{"compound": "non-crystalline HfO2 on top of a single MoS2 monolayer", "system": "O vacancy (charge 0; 1.1 Å into the amorphous HfO2 from the interface; nearest its centre are S at 0.6 Å, Hf at 2.0 Å and Hf at 2.3 Å) in a stack", "method": "PBEsol on HSE06+D3(BJ) geometries", "remark": "atoms' shifts narrowly missed their lab check; one small model of the interface; includes a wider rearrangement of the stack; atoms move off their sites", "initial-state O 1s BE with the defect minus that without it, for one atom 2.9 Å from the defect center [eV]": 0.05, "initial-state O 1s BE with the defect minus that without it, for one atom 3.0 Å from the defect center [eV]": -0.11, "initial-state O 1s BE with the defect minus that without it, for one atom 3.2 Å from the defect center [eV]": -0.02, "initial-state ΔBE(O 1s) due to the defect (avg. of 2 atoms, 3.5 Å from defect center) [eV]": 0.06, "initial-state O 1s BE with the defect minus that without it, for one atom 3.7 Å from the defect center [eV]": 0.10, "initial-state S 2p BE with the defect minus that without it, for one atom 3.7 Å from the defect center [eV]": 0.01}
{"compound": "layer of (001)-oriented m-HfO2 with an amorphous SiO2 underlayer", "system": "Y on Hf's site (charge -1; 0.9 Å into the monoclinic HfO2 from the interface; nearest its centre are Y at 0.0 Å, O at 2.1 Å and O at 2.2 Å) in a stack", "method": "PBEsol on HSE06 geometries", "remark": "atoms' shifts narrowly missed their lab check; one small model of the interface", "initial-state O 1s BE with the defect minus that without it, for one atom 2.1 Å from the defect center [eV]": -0.87, "defect-induced chemical shift of the oxygen 1s binding energy (initial state, one atom, lower-valued of 2 environments at 2.2 Å from the defect centre) [eV]": -0.65, "defect-induced O 1s XPS binding energy shift in the initial-state approximation for the one atom of the higher-valued of 2 types located 2.2 Å from the center of the defect [eV]": -0.37, "initial-state O 1s BE with the defect minus that without it, for one atom 2.3 Å from the defect center [eV]": -0.58, "initial-state O 1s BE with the defect minus that without it, for one atom 2.5 Å from the defect center [eV]": -0.45, "initial-state O 1s BE with the defect minus that without it, for one atom 2.9 Å from the defect center [eV]": -0.57}
{"compound": "a-HfO2/a-In2O3 stack", "system": "In vacancy with added 3 H (charge +6; 3.0 Å into the amorphous In2O3 from the interface; nearest its centre are H at 0.9 Å, O at 1.0 Å and O at 2.0 Å) in a stack", "method": "PBEsol on HSE06 geometries", "remark": "atoms' shifts narrowly missed their lab check; one small model of the interface; includes a wider rearrangement of the stack; an unsure alignment", "initial-state O 1s core-electron binding energy shift (ΔCEBE) induced by the defect on one atom lying 3.6 Å from its centre, the 3rd of 3 classes at that radius from highest to lowest value [eV]": 0.54, "initial-state O 1s core-electron binding energy shift (ΔCEBE) induced by the defect on one atom lying 3.6 Å from its centre, the 2nd of 3 classes at that radius from highest to lowest value [eV]": 0.71, "initial-state O 1s BE shift due to the defect for the atom with the highest of 3 distinct values 3.6 Å from its center [eV]": 2.98, "initial-state O 1s BE with the defect minus that without it, for one atom 3.8 Å from the defect center [eV]": 1.23, "initial-state In 3d BE with the defect minus that without it, for one atom 4.5 Å from the defect center [eV]": 0.13, "defect-induced chemical shift of the indium 3d binding energy (initial state, one atom, lower-valued of 2 environments at 5.2 Å from the defect centre) [eV]": 0.23}
{"compound": "Al2O3 on GaN(0001)", "system": "N vacancy with added F (charge +2; 1.3 Å into the GaN from the interface at the Ga face (0001) of GaN; nearest its centre are F at 0.0 Å, Ga at 2.1 Å and Ga at 2.2 Å) in a stack", "method": "PBEsol on HSE06 geometries", "remark": "atoms' shifts narrowly missed their lab check; one small model of the interface; the glass has partly ordered", "initial-state O 1s BE with the defect minus that without it, for one atom 3.1 Å from the defect center [eV]": 0.94, "initial-state ΔBE(N 1s) due to the defect (avg. of 2 atoms, 3.1 Å from defect center) [eV]": 0.90, "defect-induced initial-state N 1s binding-energy shift averaged over 3 atoms 3.2 Å from the defect center (lower-valued of 2 site types at that distance) [eV]": 0.87, "defect-induced N 1s XPS binding energy shift in the initial-state approximation for the one atom of the higher-valued of 2 types located 3.2 Å from the center of the defect [eV]": 0.91, "initial-state N 1s BE with the defect minus that without it, for one atom 3.3 Å from the defect center [eV]": 0.89, "initial-state ΔBE(N 1s) due to the defect (avg. of 2 atoms, 3.4 Å from defect center) [eV]": 0.87}
{"compound": "amorphous HfO2 on amorphous In3GaZn2O8", "system": "interstitial H (charge +1; 3.2 Å into the amorphous In3GaZn2O8 from the interface; nearest its centre are H at 0.0 Å, O at 1.0 Å and O at 1.6 Å) in a stack", "method": "PBEsol on HSE06 geometries", "remark": "atoms' shifts narrowly missed their lab check; one small model of the interface", "initial-state O 1s BE with the defect minus that without it, for one atom 1.0 Å from the defect center [eV]": 1.13, "initial-state O 1s BE with the defect minus that without it, for one atom 1.6 Å from the defect center [eV]": 0.41, "initial-state Zn 2p BE with the defect minus that without it, for one atom 2.2 Å from the defect center [eV]": 0.45, "initial-state In 3d BE with the defect minus that without it, for one atom 2.4 Å from the defect center [eV]": 0.41, "initial-state O 1s BE with the defect minus that without it, for one atom 2.6 Å from the defect center [eV]": 0.18, "initial-state Ga 2p BE with the defect minus that without it, for one atom 2.7 Å from the defect center [eV]": 0.23}
{"compound": "Mo(110)/a-Al2O3/Mo(110) stack with 6.2 extra O atoms per nm²", "system": "interstitial Cl (2.2 Å into the amorphous Al2O3 from the electrode's outer plane; nearest its centre are Cl at 0.0 Å, Al at 2.2 Å and Mo at 2.5 Å) in a stack", "method": "PBEsol on r²SCAN geometries", "remark": "atoms' shifts narrowly missed their lab check; one small model of the interface; the stack has a lower, rebuilt form; includes a wider rearrangement of the stack", "initial-state O 1s BE with the defect minus that without it, for one atom 3.1 Å from the defect center [eV]": -0.24, "initial-state O 1s BE with the defect minus that without it, for one atom 3.4 Å from the defect center [eV]": -0.29, "initial-state Al 2p BE with the defect minus that without it, for one atom 3.4 Å from the defect center [eV]": -0.14, "initial-state Mo 3d BE with the defect minus that without it, for one atom 3.5 Å from the defect center [eV]": 0.04}
{"compound": "a-Al2O3/a-InGaZnO4 stack", "system": "interstitial O (charge +1; spin moment 1 μB; 5.5 Å into the amorphous InGaZnO4 from the interface; nearest its centre are O at 0.0 Å, O at 1.3 Å and Ga at 2.0 Å) in a stack", "method": "PBEsol on HSE06 geometries", "remark": "atoms' shifts narrowly missed their lab check; one small model of the interface; includes a wider rearrangement of the stack", "defect-induced chemical shift of the oxygen 1s binding energy (initial state, one atom, lower-valued of 2 environments at 3.4 Å from the defect centre) [eV]": 0.00, "defect-induced O 1s XPS binding energy shift in the initial-state approximation for the one atom of the higher-valued of 2 types located 3.4 Å from the center of the defect [eV]": 0.24, "initial-state Ga 2p BE with the defect minus that without it, for one atom 3.4 Å from the defect center [eV]": 0.26}
{"compound": "HfO2/SiO2 on Si0.75Ge0.25(001) strained to Si", "system": "Si dangling bond (backed by one Ge, one O and one Si) with added O (charge -1; 0.3 Å into the amorphous SiO2 from the Si0.75Ge0.25/SiO2 interface at the channel's upper face; nearest its centre are O at 0.8 Å, Si at 0.8 Å and O at 2.0 Å) in a stack", "method": "PBEsol on HSE06 geometries", "remark": "atoms' shifts narrowly missed their lab check; one small model of the interface; the alloy is an ordered stand-in", "initial-state O 1s BE with the defect minus that without it, for one atom 3.0 Å from the defect center [eV]": -1.59, "initial-state O 1s BE with the defect minus that without it, for one atom 3.2 Å from the defect center [eV]": -0.83, "initial-state O 1s BE with the defect minus that without it, for one atom 3.5 Å from the defect center [eV]": -0.38, "defect-induced chemical shift of the silicon 2p binding energy (initial state, one atom, lower-valued of 2 environments at 3.6 Å from the defect centre) [eV]": -0.75, "defect-induced Si 2p XPS binding energy shift in the initial-state approximation for the one atom of the higher-valued of 2 types located 3.6 Å from the center of the defect [eV]": -0.39, "initial-state Si 2p BE with the defect minus that without it, for one atom 3.7 Å from the defect center [eV]": -0.21}
{"compound": "SiO2/Si(001) stack", "system": "Si dangling bond (backed by three O) with added Br (charge 0; 2.9 Å into the amorphous SiO2 from the interface; nearest its centre are Br at 1.1 Å, Si at 1.1 Å and O at 2.2 Å) in a stack", "method": "PBEsol on HSE06 geometries", "remark": "atoms' shifts narrowly missed their lab check; one small model of the interface", "initial-state O 1s BE with the defect minus that without it, for one atom 4.7 Å from the defect center [eV]": 0.06}
{"compound": "a-HfO2/a-InGaZnO4 stack", "system": "O vacancy (charge +2; 6.3 Å into the amorphous InGaZnO4 from the interface; nearest its centre are O at 2.6 Å, Ga at 2.6 Å and O at 2.7 Å) in a stack", "method": "PBEsol on HSE06 geometries", "remark": "atoms' shifts narrowly missed their lab check; one small model of the interface; includes a wider rearrangement of the stack; atoms move off their sites", "initial-state O 1s BE with the defect minus that without it, for one atom 2.6 Å from the defect center [eV]": 0.39, "initial-state Ga 2p BE with the defect minus that without it, for one atom 2.6 Å from the defect center [eV]": 0.14, "initial-state O 1s BE with the defect minus that without it, for one atom 2.7 Å from the defect center [eV]": 0.16, "initial-state Ga 2p BE with the defect minus that without it, for one atom 2.7 Å from the defect center [eV]": 0.37, "initial-state O 1s BE with the defect minus that without it, for one atom 2.8 Å from the defect center [eV]": 0.48, "initial-state Ga 2p BE with the defect minus that without it, for one atom 2.9 Å from the defect center [eV]": 0.85}
{"compound": "amorphous HfO2 on amorphous InGaZn4O7", "system": "O vacancy with added N (charge +1; 0.2 Å into the amorphous HfO2 from the interface; nearest its centre are N at 0.0 Å, O at 1.5 Å and Ga at 1.9 Å) in a stack", "method": "PBEsol on HSE06 geometries", "remark": "atoms' shifts narrowly missed their lab check; one small model of the interface", "initial-state ΔBE(O 1s) due to the defect (avg. of 2 atoms, 3.0 Å from defect center) [eV]": 0.14, "initial-state O 1s BE with the defect minus that without it, for one atom 3.1 Å from the defect center [eV]": 0.10, "defect-induced initial-state O 1s binding-energy shift averaged over 2 atoms 3.2 Å from the defect center (lower-valued of 2 site types at that distance) [eV]": 0.17, "defect-induced O 1s XPS binding energy shift in the initial-state approximation for the one atom of the higher-valued of 2 types located 3.2 Å from the center of the defect [eV]": 0.41, "initial-state O 1s BE with the defect minus that without it, for one atom 3.3 Å from the defect center [eV]": -0.10, "initial-state Hf 4f BE with the defect minus that without it, for one atom 3.4 Å from the defect center [eV]": 0.30}
{"compound": "a-Al2O3/a-InGaZn4O7 stack", "system": "O vacancy with added N (charge -1; 5.3 Å into the amorphous Al2O3 from the interface; nearest its centre are N at 0.0 Å, Al at 1.8 Å and Al at 1.8 Å) in a stack", "method": "PBEsol on HSE06 geometries", "remark": "atoms' shifts narrowly missed their lab check; one small model of the interface", "initial-state O 1s BE with the defect minus that without it, for one atom 2.8 Å from the defect center [eV]": -0.36, "initial-state O 1s BE with the defect minus that without it, for one atom 2.9 Å from the defect center [eV]": -0.44, "initial-state Al 2p BE with the defect minus that without it, for one atom 3.0 Å from the defect center [eV]": -0.31, "initial-state O 1s core-level binding-energy shift from the defect, 2-atom mean at 3.0 Å from the defect's centre, sort ranked 3rd highest in value of 3 there [eV]": -0.48, "initial-state O 1s core-electron binding energy shift (ΔCEBE) induced by the defect on one atom lying 3.0 Å from its centre, the 2nd of 3 classes at that radius from highest to lowest value [eV]": -0.33, "initial-state O 1s BE shift due to the defect for the atom with the highest of 3 distinct values 3.0 Å from its center [eV]": -0.19}